## Bi2Sn2Se2S3 (space group P-3m1)
r²SCAN+rVV10 results
computed band gap: 0.34 eV

## ThIn3 intermetallic (space group Pm-3m)
r2SCAN results
computed band gap: 0.00 eV

## magnesium sulfide (MgS) (space group P63/mmc)
HSE06 results
computed band gap: 4.04 eV

## BaThSe3 (space group Pnma)
r2SCAN results
computed band gap: 2.04 eV